DFT results

Crystal; Symmetry; Case; expt.; Method; Remark; Result
Zr6Fe16Si7; #225; -; -; PBE; -; maximum local spin moment 0.810 μ_B
FeZnO2; #12; -; -; r2SCAN; not the ground state; maximum local spin moment 3.614 μ_B
GaCuS2; #156; -; -; PBEsol; -; formation energy per atom -0.44 eV atom⁻¹
Ga3AlN4; P3m1; +3% biaxial strain in the (0001) plane; -; r2SCAN; without LO-TO splitting; highest-frequency Γ mode without LO–TO splitting 756 1/cm
In2GaAl3P6; P3m1; -; -; GFN1-xTB (tight binding); -; lowest q = 0 optical phonon frequency ν_opt (minus sign if imaginary) 34.53 1/cm
Li2In2Sn2Sb3As; #42; -; -; SevenNet-l3i5 (machine-learned potential); without LO-TO splitting; highest-frequency Γ mode without LO–TO splitting 241 1/cm
La2Cu2Ag; #127; -; -; MACE-MPA-0 (machine-learned potential); -; lowest q = 0 optical phonon frequency ν_opt (minus sign if imaginary) 47.69 1/cm
Ba3HfSn2O9; #65; -; -; PBEsol; doubtful; hole effective mass (harmonic mean over directions) 1.085 m_0
yttrium(III) selenide; #166; -; -; PBE+D3(BJ); -; atomic volume 27.5 Å³/atom
natrite (sodium carbonate); -; biaxially strained by +2.4% in the (001) plane, cell otherwise fixed; -; PBE0@PBE; -; calculated direct band gap 6.288 eV
NiAs-type nickel bismuthide; -; uniaxial strain ε = -2% along [0001]; -; PET-OMAD-S (machine-learned potential); -; atomic volume 18.8 Å³/atom
TaNbCo6; P4/mmm; at 8 GPa; -; PBE; -; "cell length a 3.600 angstrom; unit-cell parameter c 7.200 angstrom; ρ 11.16 g/cc; average nearest-neighbour interatomic distance 2.543 angstrom; shortest Ta–neighbor distance in the first coordination shell 2.546 angstrom; longest Ta bond length in the first coordination shell 2.549 angstrom"
baddeleyite-type titanium dioxide; -; biaxial ε∥ = -0.5%, (010) plane; unstrained TiO2 (phase not stated): band gap = 3.03 eV (0 K, direct); HSE03; -; calculated VBM–CBM gap 3.36 eV
MoSiAs; #129; -; -; PBE; -; bulk modulus B0 160 GPa
Ti2NbTa2C5; #160; biaxial ε∥ = -0.5%, (10-10) plane; -; revPBE; -; density of states within about 0.2 eV of the Fermi energy 0.305 states/eV per atom
Sn3GeSi2N8; #6; biaxially strained by +1.6% in the (010) plane, cell otherwise fixed; -; PBE+D3(BJ); -; CBM effective mass 0.22 m_0
InGa2AlAs4; #160; -; -; MACE-MPA-0 (machine-learned potential); -; atomic volume 25.0 Å³/atom
ScAlO3; R32; -; -; HSE03; -; calculated VBM–CBM gap 6.11 eV
open-framework silicon (Si24); #63; under uniaxial strain of -3.6% in the [010] direction, other dimensions fixed; unstrained Si (Fd-3m): hole mass = 0.55 m_e; PBEsol; doubtful: the gap is so narrow that the bands may be inverted; hole effective mass (harmonic mean over directions) 0.286 m_0
Al3As2Sb; #44; biaxial ε∥ = +2%, (001) plane; -; HSE06@PBE; -; calculated VBM–CBM gap 1.65 eV
Sr2MgWO6; I4/m; -; -; PBE; doubtful: it includes the strain energy of another functional's geometry; formation energy per atom -2.74 eV atom⁻¹
BaPt2S3; #92; biaxial ε∥ = +1.6%, (001) plane; -; PBE; -; "E_strained − E_unstrained 3.204 meV atom⁻¹; ⟨σ∥⟩ (tension positive) 1.414 GPa"
lithium oxide; #225; at p = 4.5 GPa; -; PBE; -; hole effective mass (harmonic mean over directions) 1.351 m_0
ordered Sn0.2Si0.8C; #119; -; -; PBE; -; "elastic constant C33 332.1 GPa; elastic constant C44 189.7 GPa; VRH Poisson's ratio 0.183; Vickers hardness (empirical model) 23.25 GPa; polycrystalline longitudinal sound velocity 9.729 km s⁻¹; vt (polycrystal) 6.060 km s⁻¹"
PtZnO2; #129; biaxial ε∥ = -0.75%, (001) plane; -; rev-vdW-DF2; -; atomic volume 12.3 Å³/atom
pyrite-type CdS2; -; -; -; PET-MAD-S 1.6 (machine-learned potential); -; lowest q = 0 optical phonon frequency ν_opt (minus sign if imaginary) 55.75 1/cm
TeMoO6; #127; at p = 15 GPa; -; r2SCAN; -; calculated VBM–CBM gap 0.95 eV
Hf6AlSiC4; #187; -; -; PBEsol; -; density of states within about 0.4 eV of the Fermi energy 0.258 states/eV per atom
MnFe2Ni3; #12; -; -; MEAM (force field); -; lowest q = 0 optical phonon frequency ν_opt (minus sign if imaginary) 116.7 1/cm
EuPdCdCu; #216; -; -; PBEsol; -; formation energy per atom -0.28 eV atom⁻¹
triiron boride; #63; -; Fe3B (amorphous): Young's modulus = 178 GPa, Poisson's ratio = 0.32 (293 K); PET-OMat-S (machine-learned potential); -; "Voigt–Reuss–Hill shear modulus 104.3 GPa; VRH Young's modulus 258.9 GPa; VRH Poisson's ratio 0.242; polycrystalline longitudinal sound velocity 6.338 km s⁻¹; vt (polycrystal) 3.699 km s⁻¹; elastic-constant Debye temperature TD 572.4 K"
In3AlGa2P6; #157; biaxial ε∥ = -1%, (0001) plane; -; GFN1-xTB (tight binding); -; atomic volume 23.6 Å³/atom